Calculated properties

r²SCAN+rVV10 gives Cu replacing Pd (site 1 of 2) in TiAl3-type Pd3In [I4/mmm, tetragonal] (1 in every 24 substituted) an average DOS within approximately ±0.4 eV of the Fermi level of 0.414 states/eV per atom. r2SCAN gives Ge substituting for Ni in L12 MnNi3 [Pm-3m] (1 in 24) an average DOS within approximately ±0.4 eV of the Fermi level of 0.601 states/eV per atom, a degree of spin polarisation around EF of -27.73 % and a largest single-site spin moment (m_max) of 3.642 μ_B. PBEsol predicts that yttrium tin silicide (Y2Sn3Si) [C222_1, orthorhombic] has an average DOS within approximately ±0.4 eV of the Fermi level of 0.451 states/eV per atom and a highest Gamma-point phonon wavenumber of the calculated cell of 310.7 cm⁻¹. SG4 gives copper cobalt nickel sulfide (CuCo3Ni2S8) [R3m, rhombohedral] an average DOS within approximately ±0.4 eV of the Fermi level of 0.479 states/eV per atom. HSE06 gives the La-Rh-Au-Ga compound La2Rh3AuGa4 [P-4m2, tetragonal] an average DOS within approximately ±0.4 eV of the Fermi level of 0.608 states/eV per atom. r²SCAN-L predicts that Ni replacing Rh in rhodium platinum germanide (RhPtGe) [F-43m, cubic] (1 in every 8 substituted) has an average DOS within approximately ±0.4 eV of the Fermi level of 0.334 states/eV per atom. r2SCAN gives chromium boride (Cr3B4) [Immm, orthorhombic] an average DOS within approximately ±0.4 eV of the Fermi level of 0.618 states/eV per atom. HSE06 gives Sc3Ni7P4 [C2/m] an average DOS within approximately ±0.4 eV of the Fermi level of 0.414 states/eV per atom. PBEsol predicts that antiperovskite Sm3AlC has an average DOS within approximately ±0.4 eV of the Fermi level of 4.287 states/eV per atom, a degree of spin polarisation around EF of 75.95 % and a largest single-site spin moment (m_max) of 5.295 μ_B. PBEsol predicts that tungsten titanium molybdenum silicide (W2TiMoSi4) [Pmm2, orthorhombic] has an average DOS within approximately ±0.4 eV of the Fermi level of 0.529 states/eV per atom. M06-SX predicts that the V-Mo-Pt compound V4MoPt5 [P4/mmm, tetragonal] has an average DOS within approximately ±0.4 eV of the Fermi level of 0.346 states/eV per atom. BEEF-vdW predicts that W replacing Bi (9-fold site) in barium bismuth oxide (Ba7Bi3O2) [I4/mmm, tetragonal] (1 in every 6 substituted) has an average DOS within approximately ±0.4 eV of the Fermi level of 0.432 states/eV per atom. PBEsol predicts that the Ti-Ni-Cu-Al compound TiNiCuAl [Imm2, orthorhombic] has an average DOS within approximately ±0.4 eV of the Fermi level of 0.519 states/eV per atom, a G_Hill of 67.37 GPa, a VRH-averaged elastic modulus E of 178.0 GPa, a Hill-averaged Poisson ratio of 0.321, an aggregate compressional wave velocity VP of 6.309 km/s and a transverse acoustic velocity vT in polycrystalline form of 3.241 km/s. TM gives the Ca-Mg-Au compound CaMg4Au2 [P4_2/mnm, tetragonal] an average DOS within approximately ±0.4 eV of the Fermi level of 0.403 states/eV per atom. PBEsol predicts that Ru replacing As in Cu3AsS4 [P-43m, cubic] (1 in every 4 substituted) has an average DOS within approximately ±0.4 eV of the Fermi level of 0.412 states/eV per atom. HISS predicts that Y replacing Ca in Ca-Pd-Ga compound CaPd2Ga3 [P6/mmm, hexagonal] (1 in every 6 substituted) has an average DOS within approximately ±0.4 eV of the Fermi level of 0.331 states/eV per atom. PBEsol predicts that the Hf-Ru-Al compound Hf3Ru4Al [R-3m, rhombohedral] has an average DOS within approximately ±0.4 eV of the Fermi level of 0.412 states/eV per atom. r²SCAN+D3(BJ) gives TaW4S8Se2 [P1, triclinic] (remark: doubtful: the average over energy may be far from the value at the Fermi level itself, and can even change the other way) an average DOS within approximately ±0.4 eV of the Fermi level of 0.225 states/eV per atom. r²SCAN-L gives PtPdTeSe3 [Pc, monoclinic] an average DOS within approximately ±0.4 eV of the Fermi level of 0.303 states/eV per atom. r²SCAN+rVV10 gives As substituting for Ge in Fe4IrCoGe2 [P-4m2] (1 in 8) an average DOS within approximately ±0.4 eV of the Fermi level of 0.536 states/eV per atom, a degree of spin polarisation around EF of -23.05 % and a largest single-site spin moment (m_max) of 2.959 μ_B. vdW-DF-cx gives the Sc-Ti-Ni compound ScTiNi [Pnma, orthorhombic] an average DOS within approximately ±0.4 eV of the Fermi level of 0.850 states/eV per atom. OFR2 predicts that a neutral Pd-site vacancy in yttrium iridium palladium carbide (Y2IrPdC) [P4/mmm, tetragonal] (simulation box of 40 atoms) has an average DOS within approximately ±0.4 eV of the Fermi level of 0.422 states/eV per atom. HSE06 predicts that a neutral O-site vacancy (next to 2 Fe) in tantalum iron lead oxide (TaFe2Pb3O9) [P-3m1, trigonal] (simulation box of 30 atoms) has an average DOS within approximately ±0.4 eV of the Fermi level of 0.000 states/eV per atom, a net spin magnetic moment per cell of 20 μ_B and a largest single-site spin moment (m_max) of 4.173 μ_B. PBEsol predicts that Al replacing Ru in modified-fluorite RuO2 (1 in every 8 substituted) has an average DOS within approximately ±0.4 eV of the Fermi level of 0.554 states/eV per atom. r2SCAN gives Mn2FePtNi8 [Cm] an average DOS within approximately ±0.4 eV of the Fermi level of 0.513 states/eV per atom, a degree of spin polarisation around EF of -35.47 % and a largest single-site spin moment (m_max) of 3.693 μ_B. LDA gives Ti8In2C3N3 [P-3m1, trigonal] an average DOS within approximately ±0.4 eV of the Fermi level of 0.351 states/eV per atom. HSE06 predicts that a neutral Ni-site vacancy (next to 4 Al, 4 Cu and 4 Ni) in Ni-Cu-Al compound Ni3CuAl2 [Cmmm, orthorhombic] (simulation box of 36 atoms) has an average DOS within approximately ±0.4 eV of the Fermi level of 0.296 states/eV per atom. r2SCAN gives a neutral Mg-site vacancy in Mg-La-Ga-Al compound MgLaGa2Al [I-4m2, tetragonal] (simulation box of 25 atoms) an average DOS within approximately ±0.4 eV of the Fermi level of 0.376 states/eV per atom. r2SCAN gives the Sr-Mg-Pt-Zn compound SrMgPt2Zn [I-4m2, tetragonal] an average DOS within approximately ±0.4 eV of the Fermi level of 0.331 states/eV per atom. PBEsol predicts that a neutral Sn self-interstitial in Ca-Sn compound Ca3Sn [P6_3/mmc, hexagonal] (simulation box of 24 atoms) has an average DOS within approximately ±0.4 eV of the Fermi level of 0.437 states/eV per atom. HSE06 gives LaRuGeSi2 [I4mm, tetragonal] an average DOS within approximately ±0.4 eV of the Fermi level of 0.294 states/eV per atom. r2SCAN predicts that Cu replacing Au (14-fold site) in Ca-Au-Sn compound Ca3Au4Sn [R-3m, rhombohedral] (1 in every 16 substituted) has an average DOS within approximately ±0.4 eV of the Fermi level of 0.370 states/eV per atom.